DFT results

zirconium trialuminide (Al3Zr) in No. 139, Co atom occupying a Zr lattice site (CoZr), D0₂₃ structure / DFT (PBEsol) (remark: it's magnetic in only some functionals) / Co defect site moment along the supercell's total magnetic moment: 0.00 μ_B